Q: What does r²SCAN give for Li2AgBi in F-43m?
A: The enthalpy of formation is -0.39 eV/atom.

Task: estimate the r²SCAN0 result for Cs2NaErF6 in Fm-3m.
Answer: enthalpy of formation -3.70 eV/atom

Q: What does r²SCAN give for YMnAl in P4/nmm?
A: The enthalpy of formation is -0.33 eV/atom.

Task: estimate the r²SCAN+rVV10 result for Ba2TeSe3 in P21.
Answer: enthalpy of formation -1.57 eV/atom